DFT results

LAK on r2SCAN geometries predicts that a Ga atom (bonded to 4 O; 3.70 Å from the defect) at an O vacancy (charge 0; the missing O was bonded to 2 In and 1 Ga; nearest metals Ga at 1.5 Å, In at 1.7 Å, In at 2.2 Å, Ga at 3.3 Å and Ga at 3.5 Å) in amorphous In-Ga-Zn oxide (In:Ga:Zn = 1:1:2) (remark: such values missed their lab check; a learned potential made the glass) has a ⁷¹Ga QCC (C_Q) of -13.7 MHz.

HSE06 on r2SCAN geometries predicts that an O atom (bonded to 3 Ga at 1.82 to 2.00 Å) (the highest in coupling of 3 such) in amorphous Ga2O3 (defect-free, quenched sample 8) (remark: such values missed their lab check; a learned potential made the glass) has a ¹⁷O NMR quadrupolar coupling parameter C_Q of 5.56 MHz.

r2SCAN gives Ga migration by the vacancy mechanism in Ru2Al3 in I4/mmm (on Ru's site, paired with a vacancy of Ru) (remark: this method missed its lab check; an upper bound) a Q at fixed vacancy concentration of 2.95 eV.

PBEsol predicts that the band of the bend of OH bonded to two Hf (the highest in wavenumber of 3 such; one mode per cell) at the reacting site after the step N-H* + HfCl4 → N-HfCl3* + HCl on aminated monoclinic HfO₂(001) bearing 3.8 μ-NH₂ and 3.8 μ-OH per nm² (cell covering 1.1 square nanometres) (remark: not checked against measurements; the product may have lower forms) has a surface-normal component of the infrared intensity per cell of 0.2 km/mol.

harmonic transition-state theory on rev-vdW-DF2 gives AlH(CH₃)₂* → Al(CH₃)₂* + H* on Al/Ni-terminated NiAl(110) with 3.0 EtCp/nm² preadsorbed (1.64 nm² of surface per periodic cell) (remark: this method missed its lab check on clean surfaces' barriers; the layer rearranges into a higher form than its reference, and a lower one may exist; any barrier to entering the layer is left out) a log10 of the reactive sticking probability at 300 °C, assuming no blocking by the layer of 0.0.

r2SCAN+rVV10//rev-vdW-DF2 gives the reaction Rh(CH2CHCHCH2)(Cp)* → Rh(Cp)* + CH2CHCHCH2* on Rh(100) (remark: the same calculation in rev-vdW-DF2 missed its lab check; it probably has a faster way to split) an Ea,app (from the gas-phase reactant) of -3.95 eV.

HSE06 on r2SCAN geometries predicts that an O atom (bonded to 3 In and 1 Zn at 2.06 to 2.27 Å) in amorphous In-Zn-O with In:Zn = 5:1 (non-defective cell, melt-quench realization 6) (remark: such values missed their lab check; a learned potential made the glass) has a ¹⁷O NMR quadrupolar coupling parameter C_Q of -0.83 MHz.

HSE06 ΔSCF on r2SCAN+rVV10 geometries predicts that a Ge atom (in C10H28GeO2SbSi2; bonded to 2 O and Sb, and to O of the surface) of the adsorbed product of the step O-Ge(OEt)3* + Sb(SiMe3)3 → O-Ge(OEt)2(Sb(SiMe3)2)* + SiMe3(OEt) (earlier: Ge(OEt)4 binds at O-H and loses OEt as EtOH) on OH-terminated α-cristobalite SiO₂(101) bearing 4.9 single Si–OH groups per square nanometer (coverage 0.61 × 10¹⁴ cm⁻²) (remark: not checked against measurements; a 3p hole stands in for the 3d one; the product may have lower forms; less sure, as electrons probably drifted into a level that the hole pulls down) has a core-level Ge 3d5/2 binding-energy shift (relative to Ge bonded to 4 O in gaseous Ge(OEt)4) of -0.16 eV.

harmonic transition-state theory on optB88-vdW//rev-vdW-DF2 gives the reaction Ru(CH2CHCHCH2)(PhEt)* → Ru(CH2CHCHCH)(PhEt)* + H* on Ru(0001) precovered with 5.0 O per nm² (1.59 nm² cell, PhEt: ethylbenzene) (remark: the same calculation in rev-vdW-DF2 missed its lab check on clean surfaces' barriers; may be too fast, as any rise to the separated fragments isn't counted) a log10 of the reactive sticking probability at 300 °C, assuming no blocking by the layer of 0.0.

r2SCAN ΔSCF on r2SCAN+rVV10 geometries gives an F atom (no bond to the surface; accepting 3 H bonds from N) of reacted ClF3 (split into ClF2 (with no bond to the surface) and F (on N)) on NH₂/NH-terminated β-Si₃N₄(0001) with 6.0 NH₂ nm⁻² and 6.0 NH nm⁻² (coverage 0.67 × 10¹⁴ cm⁻²) (remark: not checked against measurements; other products may be lower) a F 1s core-level shift vs. the mean of the 3 F atoms bonded to Cl in gas-phase ClF₃ of -5.64 eV, an initial-state effect on the fluorine 1s binding-energy shift with respect to F bound to Cl in gas-phase ClF₃, an average over 3 such atoms of -4.09 eV and a final-state component of the F 1s core-level shift (CLS) vs. F bonded to Cl in gas-phase ClF₃, mean of 3 such atoms of -1.55 eV.

r2SCAN predicts that a nearest-neighbor O_C–S_C pair in 4H-silicon carbide (4H, q = 0, sites: C (4 Si at 1.89 Å) and C (4 Si at 1.88–1.90 Å)) (remark: such values missed their lab check; the frozen core may make Si's shifts 10 to 20% too large) has a Si 2p EB(defective) − EB(pristine) in the initial-state picture for an atom 3.2 Å from the defect centre of 0.50 eV and a Si 2p EB(defective) − EB(pristine) in the initial-state picture for an atom 3.6 Å from the defect centre of -0.55 eV.

r2SCAN+rVV10 gives an adsorbed H monomer on ML 1T-PtSe₂ (remark: this method missed its lab check on barriers) an activation energy for adatom hopping along the easiest direction of 0.549 eV.

HSE06-D3(BJ)//r2SCAN+rVV10 predicts that the reaction Sc(NMe2)2* + F* + Ga(NMe2)3(g) → Sc(NMe2)3* + GaF(NMe2)2(g) at a top Sc atom (originally bonded to 5 F) on ScF3(100) at its fivefold site (1.62 nm² cell) (remark: not checked against measurements; a state may be metastable; includes a rearrangement of the surface) has an energy change on ligand uptake of 0.99 eV.

RPBE//rev-vdW-DF2 predicts that the reaction 2 CoCp(CO)2(g) + 1/2 Si2Cl6(g) + 5/2 H2(g) → Co2Si(s) + 2 CpH(g) + 4 CO(g) + 3 HCl(g) (remark: this method missed its lab check, putting depositions too far uphill) has a ΔEel for the reaction of 3.78 eV, a reaction free energy at 200 °C with each gas at 1 bar of 0.76 eV, a reaction free energy at 300 °C with each gas at 1 bar of 0.16 eV and a reaction free energy at 400 °C with each gas at 1 bar of -0.43 eV.

HSE06 gives oxygen at an interstitial site near the junction of monoclinic-phase HfO₂(001) and amorphous SiO₂ (5.1 Å into the monoclinic HfO2 from interface 2, bonded to 3 Hf + 1 O at charge +2, bonded to 3 Hf at charge -2) (remark: one site in one model; the defect moves or rebonds away from this site; this method missed its lab check; includes rebonding) a mass-weighted structural difference between the equilibrium geometries in charge states 0 and -2 of 9.5 amu^½ Å.

RPBE ΔSCF on r2SCAN+rVV10 geometries gives a Cl atom (in Cl2Si; bonded to Si; one of 2 alike) of reacted SiH2Cl2 (split into Cl2Si (on Pd) and 2 × H (on Pd)) on uncovered (111) face of palladium (coverage 0.95 × 10¹⁴ cm⁻²) (remark: its lab check passed, but had no case like this; other products may be lower) a Cl 2p3/2 core-level binding energy (CLBE, Fermi-level reference, aligned to one measured peak) of 198.66 eV.